DFT results

| Crystal | Symmetry | Case | Functional | Result |
|---|---|---|---|---|
| In3GaO6 | R3 | - | DFT-PBEsol | highest phonon frequency at q = 0 for the cell used in the calculation 607.9 cm⁻¹; alloy formation enthalpy from the R-3c parent compounds Ga2O3 and In2O3 19.14 meV atom⁻¹ |
| SrMgSnZrO6 | I-4 | - | rigid-ion Morse (force field) | highest phonon frequency at q = 0 for the cell used in the calculation 920.1 cm⁻¹ |
| SnGeSi4O12 | C222 | - | DFT-PBEsol | highest phonon frequency at q = 0 for the cell used in the calculation 1221 cm⁻¹ |
| SnPbSe2 | P4/mmm | - | DFT-r2SCAN | highest phonon frequency at q = 0 for the cell used in the calculation 92.11 cm⁻¹ |
| BaSrZr2O6 | I4mm | - | MACE-MPA-0+D3(BJ) (machine-learned potential) | highest phonon frequency at q = 0 for the cell used in the calculation 797.9 cm⁻¹ |
| chalcopyrite MgSiAs2 | I-42d | - | DFT-PBEsol | highest phonon frequency at q = 0 for the cell used in the calculation 390.3 cm⁻¹ |
| rock-salt SrSe | Fm-3m | - | DFT-PBE | highest phonon frequency at q = 0 for the cell used in the calculation 140.1 cm⁻¹ |
| Cs2Ga2Cl3F3 | R3m | - | PET-MAD-S 1.6+D3(BJ) (machine-learned potential) | highest phonon frequency at q = 0 for the cell used in the calculation 484.0 cm⁻¹ |
| ZnHgSTe | R3m | - | PET-OMat-S (machine-learned potential) | highest phonon frequency at q = 0 for the cell used in the calculation 281.5 cm⁻¹ |
| SiGe3 | Imm2 | - | Tersoff (force field) | highest phonon frequency at q = 0 for the cell used in the calculation 428.9 cm⁻¹; mixing energy relative to Ge and Si in the P63/mmc structure 5.359 meV atom⁻¹ |
| GeTiN2O | P21 | - | DFT-PBEsol | highest phonon frequency at q = 0 for the cell used in the calculation 875.1 cm⁻¹; hole effective mass (harmonic mean over directions) 2.632 m0 |
| Ba2ZrTiO6 | Fm-3m | - | rigid-ion Morse (force field) | highest phonon frequency at q = 0 for the cell used in the calculation 856.4 cm⁻¹ |
| V2TaNbS8 | Immm | - | MACE-MPA-0 (machine-learned potential) | highest phonon frequency at q = 0 for the cell used in the calculation 359.2 cm⁻¹ |
| SrPbBa2Ti4O12 | I4/mmm | - | MACE-MPA-0 (machine-learned potential) | highest phonon frequency at q = 0 for the cell used in the calculation 744.9 cm⁻¹ |
| In2AsP | P-4m2 | - | MACE-MPA-0 (machine-learned potential) | highest phonon frequency at q = 0 for the cell used in the calculation 299.9 cm⁻¹; alloy formation enthalpy from the F-43m parent compounds InP and InAs 0.136 meV atom⁻¹ |
| HfSnO4 | P21212 | - | DFT-PBEsol | highest phonon frequency at q = 0 for the cell used in the calculation 748.5 cm⁻¹ |
| calcite-type SrCO3 | - | - | DFT-PBEsol | highest phonon frequency at q = 0 for the cell used in the calculation 1426 cm⁻¹ |
| Al4PSbAs2 | Pm | - | DFT-r2SCAN | highest phonon frequency at q = 0 for the cell used in the calculation 405.0 cm⁻¹; alloy formation enthalpy from the Pmm2 parent compounds Al4PAs3 and Al4PSb3 19.76 meV atom⁻¹ |
| ZrSe2 | - | two-dimensional (2D) nanosheet | RPBE | highest phonon frequency at q = 0 for the cell used in the calculation 244.4 cm⁻¹ |
| Si7C | P-43m | - | Tersoff (force field) | highest phonon frequency at q = 0 for the cell used in the calculation 823.5 cm⁻¹; mixing energy relative to C and Si in the Fd-3m structure 84.44 meV atom⁻¹ |
| Ge2Bi2S2Te3 | Cm | - | SevenNet-0 (machine-learned potential) | highest phonon frequency at q = 0 for the cell used in the calculation 243.0 cm⁻¹ |
| MoW2O9 | P-3m1 | - | DFT-PBEsol | highest phonon frequency at q = 0 for the cell used in the calculation 1030 cm⁻¹ |
| Cd2TeSe | P-4m2 | - | PBE+D3(BJ) | highest phonon frequency at q = 0 for the cell used in the calculation 175.2 cm⁻¹; alloy formation enthalpy from the F-43m parent compounds CdTe and CdSe 12.96 meV atom⁻¹ |
| Sn4Se3S | Pm-3m | - | PET-MAD-S 1.6 (machine-learned potential) | highest phonon frequency at q = 0 for the cell used in the calculation 88.41 cm⁻¹ |
| Nb6AlAu | Pm-3 | - | DFT-PBEsol | highest phonon frequency at q = 0 for the cell used in the calculation 291.1 cm⁻¹ |
| MgZn3O4 | Pm-3m | - | DFT-PBEsol | highest phonon frequency at q = 0 for the cell used in the calculation 474.7 cm⁻¹; alloy formation enthalpy from the Fm-3m parent compounds MgO and ZnO -6.229 meV atom⁻¹ |
| wurtzite CdTe | - | - | DFT-PBEsol | highest phonon frequency at q = 0 for the cell used in the calculation 154.5 cm⁻¹ |
| AlSb | I-4m2 | - | DFT-PBE | highest phonon frequency at q = 0 for the cell used in the calculation 328.1 cm⁻¹ |
| NaCl-type ZnS | - | - | DFT (LDA) | highest phonon frequency at q = 0 for the cell used in the calculation 282.8 cm⁻¹ |
| Hf2Zr3Si2N3 | Immm | - | PET-MAD-S 1.6 (machine-learned potential) | highest phonon frequency at q = 0 for the cell used in the calculation 494.1 cm⁻¹ |
| Al3InAs4 | P-43m | - | DFT (LDA) | highest phonon frequency at q = 0 for the cell used in the calculation 366.0 cm⁻¹ |
| Cd4SeS3 | P-43m | - | Stillinger-Weber (force field) | highest phonon frequency at q = 0 for the cell used in the calculation 372.9 cm⁻¹; alloy formation enthalpy from the F-43m parent compounds CdSe and CdS 4.061 meV atom⁻¹ |